At the HSE06 on r2SCAN+rVV10 geometries level, perovskite SrTiO3:Ba,Zr (6 Ba_Sr + 6 Zr_Ti per 8 f.u.) (1 SQS cell, stress = 0) (remark: not checked against measurements) shows an energy relative to 0.25 perovskite SrTiO3 + 0.75 perovskite BaZrO3 of 112.6 meV per formula unit.

According to r2SCAN + T-matrix and Boltzmann transport, interstitial As in wurtzite BeO (P63mc) (charge +3, no free-carrier scattering, 1e20 defects/cm³) (remark: this method missed its lab check on dopants that give free carriers; the defect's scattering is probably a little low) has a mean phonon-defect scattering rate from the force-constant change alone (3 THz) of 3.3 ns⁻¹, a mean phonon-defect scattering rate from the force-constant change alone (4 THz) of 12 ns⁻¹, a mean phonon-defect scattering rate from the force-constant change alone (6 THz) of 170 ns⁻¹, a mean phonon-defect scattering rate from the force-constant change alone (8 THz) of 270 ns⁻¹, a mean phonon-defect scattering rate from the force-constant change alone (12 THz) of 260 ns⁻¹ and a mean phonon-defect scattering rate from the force-constant change alone (16 THz) of 300 ns⁻¹.

According to r2SCAN+rVV10, the removal of one surface atom as WCl5(g) on half-monolayer (2×1)-O structure on W(110), with O in threefold-coordinated hollows, after adsorbing Cl at an areal density of 10.6 × 10¹⁴ cm⁻² (1.13 nm^2 surface supercell) (remark: not checked against measurements; a rebuilt layer, which a real surface needn't reach; an upper bound) has a removal energy (at the easiest site found, with any ligands taken from the surface) of 0.00 eV.

At the LAK on r2SCAN+rVV10 geometries level, HfS2 in space group P-3m1 doped to 3.1×10²⁰ cm⁻³ with Cl on the S sublattice (1.04% of sites) (ordered uncharged dopants in a bulk layered crystal, r2SCAN+rVV10-optimized lattice of the undoped material, spin-orbit effects ignored) (remark: the same calculation in HSE06 missed its lab check) shows a theoretical change in the band gap (undoped host with as many electrons in jellium) of 0.006 eV, an optical effective mass (undoped host with as many electrons in jellium) of 0.700 m_e and a unscreened plasma energy (undoped host with as many electrons in jellium) of 0.782 eV.

According to r2SCAN+rVV10, rock-salt GaN co-doped with 4.17 at.% Sr and 4.17 at.% Hf (cation basis) (zero stress, one Ga44Sr2Hf2N48 special quasirandom structure (SQS)) (remark: not checked against measurements) has a lattice constant a of 4.282 Å.

At the r2SCAN on HSE06 geometries level, Hf-site Ta complexed with Hf-site La in hafnium(IV) oxide (Pca21) (charge +1, spin 1/2, about C1 symmetry, nucleus: Hf with 7 O at 2.00 to 2.32 Å, 2.08 Å from the atom with the most spin) (remark: a lower, rearranged state exists; the electron may be partly the host's own) shows a net spin on the atom (in its Voronoi cell) of -0.010 electrons.

According to hybrid DFT (HSE06), a V_O–H complex near the a-Al2O3/β-Ga2O3(-201) interface (in the amorphous Al2O3, 0.7 Å away from interface 2) (remark: one site in one model; not checked against measurements) has a binding energy (positive if bound) relative to a free H atom (charge +1 before and after) of 3.40 eV and a binding energy (positive if bound) relative to a free H atom (Fermi level at the CBM of β-Ga2O3) of 2.90 eV.

At the r2SCAN on HSE06 geometries level, Ca on Ga's site next to F on O's site in beta-Ga2O3 (C2/m) (charge +1, spin 1/2, on the O site with 3 Ga at a mean 1.91 Å and the Ga site with 6 O at a mean 2.00 Å, about C1 symmetry, nucleus: Ca with 5 O at 2.13 to 2.31 Å and 1 F at 2.24 Å, part of the defect, 2.31 Å from the atom with the most spin) shows a quadrupole coupling eQVzz/h of ⁴³Ca of 4.19 MHz and a net spin on the atom (in its Voronoi cell) of -0.003 electrons.

According to DFT (r2SCAN), Ge on Si's site next to S on C's site in 4H-SiC (P63mc) (on the hexagonal site of C and the hexagonal site of Si, net spin 0 μB at charge +2 and 1 μB at charge +1) (remark: the pair isn't bound at some charges; from an extrapolated curve; such values missed their lab check) has a relaxation energy (charge +1, from the geometry of charge +2) of 0.29 eV and a Huang Rhys factor (charge +1, from the geometry of charge +2) of 5.8.

At the B2GP-PLYP-D3(BJ)//ωB97X-D3(BJ) level, the gas-phase dissociative electron attachment e⁻ + Cu(nacnac)(NCMe) → Cu(NCMe)⁻ (as loosely held pieces) + nacnac (NCMe: acetonitrile, nacnac: N,N'-dimethyl-2,4-pentanediiminato) (remark: not checked against measurements; spin-contaminated) shows a thermochemical threshold energy at 0 K of 3.37 eV.

According to DFT (r2SCAN), a freestanding 2.43 nm thick membrane with (010) surface orientation, made of hafnium disilicide (Cmcm) (16 atomic layers thick, Si surface and Hf subsurface layers on each side, 2.10 Å apart before relaxation) has a density of states at the Fermi level of 0.262 states/(eV atom).

At the hybrid DFT (HSE06) level, interstitial Be complexed with Ga-site Li in wurtzite gallium mononitride (charge +1, spin 1/2, about Cs symmetry, nucleus: N with 1 Li at 1.93 Å and 3 Ga at 1.95 to 2.03 Å, with the most spin) shows a net p spin on the atom (in its PAW sphere) of 0.507 electrons.